| Compound | Space group | Case | Theory | Remark | Magnetic moment [μB per atom] |
|---|---|---|---|---|---|
| FePdNi4 | #164 | 1/1 superlattice | LDA | - | 0.88 |
| Ti2CuZn3 | #166 | - | HSE06 | - | 0.50 |
| U2AsPS2 | #129 | 1/1 superlattice | LDA | - | 0.67 |
| HfVSe4 | #164 | 1/1 superlattice | r2SCAN+SOC | - | 0.18 |
| FeReAu2Ga4 | #10 | 2/2 superlattice | HSE06 | - | 0.27 |
| Co2Cu | #139 | - | WC | - | 1.02 |
| GdYIn2Al4 | #123 | 1/1 superlattice | PBEsol+SOC | - | 0.86 |
| MgMnSe2 | P4/mmm | 1 + 1 superlattice | WC | not the ground state | 1.17 |